Computed values

## Ba2Bi2O5 (P21/c)
r²SCAN results
Bi quadrupolar coupling constant CQ (absolute value): 654 MHz
Bi NQR frequency ν_NQR (highest line): 106 MHz

## LiMnIO6 (P312)
r²SCAN results
mean atomic volume: 11 Å3/atom

## Br2 Co1 O2 Sr2 (#139)
HSE06 results
computed smallest direct gap: 4.21 eV

## As2 S2 Se1 (#14)
r2SCAN+rVV10 results
selenium electric field gradient (Vzz): -37.2 ×10²¹ V/m²
ηQ(Se): 0.42

## Pt1 Sn1 Te1 (#198)
r²SCAN results
r2SCAN Eg w/o SOC: 0.17 eV

## CdI2-type cobalt dioxide
r²SCAN results
average spin moment ms per Co site including the moments it induces: 0.93 μ_B

## Al1 Cu2 Ge1 La1 (#129)
r²SCAN results
imaginary part of the dielectric constant due to interband transitions at 0.5 eV: 65
imaginary part of the dielectric constant due to interband transitions at 0.75 eV: 34
imaginary part of the dielectric constant due to interband transitions at 1 eV: 22
imaginary part of the dielectric constant due to interband transitions at 1.25 eV: 16
imaginary part of the dielectric constant due to interband transitions at 1.5 eV: 11
imaginary part of the dielectric constant due to interband transitions at 2 eV: 15

## Mo3 Sn1 V4 (#123)
r²SCAN results
remark: metallic, and in good metals electrons carry most of the heat
bulk modulus divided by modulus of rigidity: 2.53
longitudinal acoustic velocity: 6.19 km/s
vt: 3.15 km/s
average sound velocity: 3.53 km/s
Debye temperature: 426 K
minimum phonon thermal conductivity: 1.1 W m⁻¹ K⁻¹